First-principles data

Crystal & Symmetry & System & Theory & Electronic density of states near the Fermi level (within about 0.2 eV) [states/eV per atom] \\
\hline
Au$_3$Sc$_4$Ge & R-3m, rhombohedral & (10-10)-oriented surface, thickness t = 6.8 Å & DFT (LDA) & 0.843 \\